When trigonal thallium gallium aluminum arsenide TlGa3Al2As6 [P3m1] is calculated with SevenNet-0 (machine-learned potential), the heat of formation is -0.3 eV atom⁻¹.
When monoclinic PSI [C2/m] is calculated with rVV10, the heat of formation is -0.3 eV atom⁻¹.
When In4Al4NAs7 [R3m] is calculated with HSE06, the heat of formation is -0.4 eV atom⁻¹.
When rhombohedral molybdenum vanadium carbide MoV2C2 [R-3m] is calculated with r²SCAN, the heat of formation is -0.4 eV atom⁻¹.
When monoclinic scandium niobium vanadium oxide Sc2NbVO7 [Cm] is calculated with HSE06, the heat of formation is -3.2 eV atom⁻¹.
When monoclinic vanadium platinum germanide VPtGe [P21/m] is calculated with vdW-DF-cx, the heat of formation is -0.4 eV atom⁻¹.
When monoclinic Al3Ga2InAs4Sb2 [Cm] is calculated with PBEsol, the heat of formation is -0.2 eV atom⁻¹.
We ran rVV10 on monoclinic AlMoOCl4 [C2/m] (remark: doubtful) and found that its heat of formation is -1.3 eV atom⁻¹.
We ran vdW-DF2 on Ti3WO8 [Immm] (remark: doubtful: it includes the strain energy of another functional's geometry) and found that its heat of formation is -3.1 eV atom⁻¹.
We ran rev-vdW-DF2 on monoclinic Re3S5Te [Cm] (remark: doubtful: it includes the strain energy of another functional's geometry) and found that its heat of formation is -0.3 eV atom⁻¹.
We ran SOGGA on monoclinic barium strontium indium phosphide Ba2SrIn2P4 [C2/m] and found that its heat of formation is -0.8 eV atom⁻¹.
We ran PBEsol on tetragonal barium silver germanide BaAgGe3 [I4mm] and found that its heat of formation is -0.4 eV atom⁻¹.
When tetragonal Pt2AgCu5 intermetallic [P4/mmm] is calculated with LDA (remark: doubtful: it includes the strain energy of another functional's geometry), the heat of formation is -0.1 eV atom⁻¹.
When tetragonal WCo3Al2 intermetallic [P4/mmm] is calculated with PBEsol, the heat of formation is -0.4 eV atom⁻¹.
When tetragonal PdCuIn4 intermetallic [I422] is calculated with LDA (remark: doubtful: it includes the strain energy of another functional's geometry), the heat of formation is -0.2 eV atom⁻¹.
When rhombohedral sodium copper fluoride NaCuF2 [R-3m] is calculated with RPA@r2SCAN, the heat of formation is -2.1 eV atom⁻¹.
When Sr2N2Cl [C2/c] is calculated with HSE06, the heat of formation is -1.2 eV atom⁻¹.
When MgSbS2Br [C2/m] is calculated with PET-OMat-S (machine-learned potential), the heat of formation is -0.9 eV atom⁻¹.
When tetragonal CuPdAsO [P4/nmm] is calculated with WC (remark: doubtful: it includes the strain energy of another functional's geometry), the heat of formation is -0.3 eV atom⁻¹.
We ran r²SCAN on trigonal strontium calcium telluride SrCa2Te3 [P-3m1] and found that its heat of formation is -2.0 eV atom⁻¹.
We ran SCAN on orthorhombic hafnium indium nitride Hf3InN [Pmmm] and found that its heat of formation is -0.9 eV atom⁻¹.
We ran PBEsol on monoclinic silver gold telluride AgAuTe2 [C2/m] and found that its heat of formation is 0.0 eV atom⁻¹.
We ran WC on rhombohedral RhNaSSe [R3m] and found that its heat of formation is -0.7 eV atom⁻¹.
We ran N12 on rhombohedral Al5N2P2Sb [R3m] and found that its heat of formation is -0.3 eV atom⁻¹.
When Nb4Co [Fmmm] is calculated with PET-OMat-S (machine-learned potential), the heat of formation is 0.0 eV atom⁻¹.
We ran r²SCAN on orthorhombic ZrCdCu2S2Se2 [Fmm2] and found that its heat of formation is -0.8 eV atom⁻¹.
We ran LDA on BaAuO2 [C2/m] and found that its heat of formation is -1.8 eV atom⁻¹.
We ran MACE-MPA-0 (machine-learned potential) on orthorhombic tin zinc telluride SnZn4Te5 [Imm2] and found that its heat of formation is -0.4 eV atom⁻¹.
We ran PBEsol on MgAl2SeS3 [Cm] and found that its heat of formation is -1.1 eV atom⁻¹.
We ran HSE06 on tetragonal Nb2Ni intermetallic [I4/mcm] and found that its heat of formation is -0.1 eV atom⁻¹.
When monoclinic AlGaIn2SbP3 [Pm] is calculated with r²SCAN, the heat of formation is -0.4 eV atom⁻¹.
We ran HSE06 on cubic NaSrZnBi intermetallic [F-43m] and found that its heat of formation is -0.5 eV atom⁻¹.